Calculated properties

With DFT-PBEsol, we obtain for Cl substituting for S (site 1 of 3) in BaCaGeS4 (P21/m) (1 in 16) (remark: doubtful) a theoretical widest gap near the Fermi level of 0.886 eV.

Calculations on a neutral As interstitial (Asᵢ) in ordered GaP₀.₃₇₅As₀.₆₂₅ (P2, No. 3) (32-atom cell) with DFT-HSE06 yield a theoretical widest gap near the Fermi level of 0.525 eV, a theoretical gap between filled and empty levels of 0.521 eV, a net spin moment of the cell of 1 μB and a largest spin moment on one atom of 0.169 μB.

In the lab, undoped Ca2Nb2O7 (phase not stated) shows a band gap of 4.3 eV (powder). With r2SCAN0, we obtain for a Te dopant on a Ca site (Te_Ca) in calcium niobium oxide (Ca₂Nb₂O₇) (Fd3̄m, No. 227) (1 in 8) (remark: doubtful) a theoretical widest gap near the Fermi level of 2.192 eV.

Calculations on Na3CrH6 (R-3) with DD-RSH-CAM yield a theoretical widest gap near the Fermi level of 6.588 eV, a theoretical gap between filled and empty levels of 6.588 eV and a largest spin moment on one atom of 3.147 μB.

In the lab, Ca2SnS4 (orthorhombic) shows a band gap of 2.32 eV. Calculations on calcium tin sulfide (Ca₂SnS₄) (Ama2, No. 40) with v2-sregTM yield a theoretical widest gap near the Fermi level of 2.859 eV and a theoretical gap between filled and empty levels of 2.859 eV.

Calculations on a Ru dopant on a Mg site (Ru_Mg) in magnesium molybdenum nitride (MgMoN₂) (P6₃/mmc, No. 194) (1 in 8) with DD-r2SCANH yield a theoretical widest gap near the Fermi level of 1.120 eV and a theoretical gap between filled and empty levels of 1.120 eV.

Calculations on Ge₇S₂Se₂Te₃ (Cm, No. 8) with DFT-r2SCAN yield a theoretical widest gap near the Fermi level of 0.446 eV and a theoretical gap between filled and empty levels of 0.446 eV.

Calculations on Ga substituting for Sn in SnGe3O8 (P2/m) (1 in 4) with DFT-HSE06 (remark: doubtful: a missing or small moment may come from starting with too little spin, or none) yield a theoretical widest gap near the Fermi level of 3.323 eV.